Computed values

With PBEsol, we obtain for Al2 Bi3 In2 P1 (R3m) a N(E) within ~0.2 eV of EF of 0.126 states/eV per atom, a Voigt–Reuss–Hill shear modulus of 17.76 GPa, an aggregate Young's modulus Y (VRH) of 46.90 GPa, an elastic stiffness constant C11 of 67.36 GPa, an elastic stiffness constant C12 of 32.00 GPa and an elastic stiffness constant C13 of 27.68 GPa.
With HSE06, we obtain for Au2 In1 Sb1 (R-3m) (+0.8% uniaxial strain along [1-100]) a N(E) within ~0.2 eV of EF of 0.389 states/eV per atom, an average band velocity magnitude at EF of 12.20 10⁵ m/s, a strain energy of -0.061 meV atom⁻¹ and a uniaxial normal stress (compression negative) of -0.042 GPa.
With r2SCAN, we obtain for C2 Hf3 N1 (P-3m1) (+5.4% shear strain between [0001] and [1-100]) a N(E) within ~0.2 eV of EF of 0.149 states/eV per atom, a strain energy of 22.87 meV atom⁻¹ and a shear stress of 11.32 GPa.
Calculations on Al1 Fe1 Ni1 Ta1 (F-43m) with HSE06 yield a N(E) within ~0.2 eV of EF of 0.128 states/eV per atom, a spin polarisation in the vicinity of the Fermi level of 98.90 %, a Voigt–Reuss–Hill shear modulus of 111.5 GPa, an aggregate Young's modulus Y (VRH) of 280.6 GPa, an elastic stiffness constant C11 of 302.9 GPa and an elastic stiffness constant C12 of 139.0 GPa.
Calculations on Au1 Li1 Te1 (F-43m) with HSE06 yield a N(E) within ~0.2 eV of EF of 0.009 states/eV per atom.
With HSE06+D3(BJ), we obtain for hexagonal Sb2Te (-1.6% uniaxial strain along [1-100]) a N(E) within ~0.2 eV of EF of 0.078 states/eV per atom, a strain energy of 1.230 meV atom⁻¹ and a uniaxial normal stress (compression negative) of -0.818 GPa.
With r2SCAN, we obtain for Hf1 Mg5 (Cmmm) a N(E) within ~0.2 eV of EF of 0.606 states/eV per atom.
Calculations on Ba2 In1 Ni2 (R-3m) (at 2 GPa) with PBEsol yield a N(E) within ~0.2 eV of EF of 1.035 states/eV per atom.
With PBEsol, we obtain for Al1 As2 B3 P2 (P3m1) a N(E) within ~0.2 eV of EF of 0.216 states/eV per atom.
Calculations on Hf1 Mg1 Pd2 (Fm-3m) with optB88-vdW yield a N(E) within ~0.2 eV of EF of 0.600 states/eV per atom and an average band velocity magnitude at EF of 5.999 10⁵ m/s.
Calculations on Ag2 Au3 Zn1 (P4/mmm) with optB86b-vdW yield a N(E) within ~0.2 eV of EF of 0.281 states/eV per atom.
Calculations on vanadium diarsenide (VAs2) (P6422) with HSE06 yield a N(E) within ~0.2 eV of EF of 0.440 states/eV per atom.
Calculations on Pb1 V3 (Cmcm) with LDA yield a N(E) within ~0.2 eV of EF of 1.043 states/eV per atom.
Calculations on Ag2 Ni2 Sb1 Sn1 (P4mm) with OFR2 (remark: doubtful) yield a N(E) within ~0.2 eV of EF of 0.440 states/eV per atom.
Calculations on Cd1 Cu1 Y1 (I4mm) (on the lattice of YAgCu) with optB88-vdW yield a N(E) within ~0.2 eV of EF of 0.565 states/eV per atom and an average band velocity magnitude at EF of 4.223 10⁵ m/s.
Calculations on As1 Cu3 S4 (P-43m) with LDA yield a N(E) within ~0.2 eV of EF of 0.317 states/eV per atom.